Simulation summary

ordered Zr₀.₅Ti₂.₅WZn₂ (space group I4/mmm, no. 139) by DFT (PBEsol) => average volume per atom 15.8 Å^3/atom
ScYAl₂N₄ (space group P2/m, no. 10) by mBJ => electron effective mass 0.45 m₀
bismuth(III) arsenate (BiAsO₄) (space group Pbcn, no. 60) by DFT (r2SCAN) (remark: doubtful: two programs disagree under PBEsol) => average As-site bond length (4 nearest neighbors) 1.699 Å
Lu₂CrO₆ (space group I4̄2m, no. 121) by DFT (PBEsol) => minimum optical phonon frequency ω_min at the Γ point (imaginary modes negative) 73.69 1/cm
ordered In₀.₈Ga₀.₂P₀.₈Sb₀.₂ (space group Imm2, no. 44), pressurized to 6 GPa by GFN1-xTB (tight binding) (remark: without LO-TO splitting) => highest Γ-point phonon frequency 401 1/cm
MgGa₂PbN₄ (space group I4̄2m, no. 121) by DFT (r2SCAN) => formation energy -0.29 eV/atom
sodium ozonide (NaO₃) (space group P2₁, no. 4), +0.5% strain applied along the [001] axis by PET-OMat-S (machine-learned potential) (remark: without LO-TO splitting) => highest Γ-point phonon frequency 1052 1/cm
InAl₂P₃ (space group P3m1, no. 156) by PBEsol on HSE06 bands with spin–orbit coupling => μn (directional avg., T = 300 K) 323.6 cm2/V·s, basal-plane component of the electron mobility tensor at 300 K 332.5 cm2/V·s, 300 K electron mobility along the crystallographic c-axis 305.8 cm2/V·s, μn (∥ strain plane, avg., 300 K) 332.5 cm2/V·s, electron mobility μ⊥ (perpendicular to the strained plane, T = 300 K) 305.8 cm2/V·s, isotropically averaged hole mobility (T = 300 K) 108.7 cm2/V·s